Computed values

P-4m2 InAlP2 with 3.4×10²⁰ Si atoms/cm³ occupying 3.12% of the In positions (ordered alloy, periodic array of neutral dopants, at the undoped r2SCAN lattice, site symmetry -42m) was studied in DFT-r2SCAN (remark: not checked against measurements), where its avg. NN bond length at the Si atom equals 2.318 Å, its deviation of the silicon position from the ideal site equals 0.00 Å and its average bond length of the replaced host atom before doping equals 2.538 Å.

Within DFT-r2SCAN, F-43m GaP containing 7.7×10²⁰ cm⁻³ of Si_P defects (3.12% of P sites) (periodic array of neutral dopants, at the undoped r2SCAN lattice, site symmetry -43m) (remark: not checked against measurements) is found to have an avg. NN bond length at the Si atom of 2.360 Å, a deviation of the silicon position from the ideal site of 0.00 Å and an average bond length of the replaced host atom before doping of 2.361 Å.